First-principles data

formula  symmetry  system  theory  calculated E_gap [eV]
Zn3NbMg2  P4/mmm  -  PBEsol+DMFT  0.0
TiGeO4  I-4m2  (001) plane strained biaxially by -2%  M06  4.6
SrZn2O3  Immm  -  HSE06 hybrid DFT  2.8
AuCu5  C2/m  -  GGA-PBEsol  0.0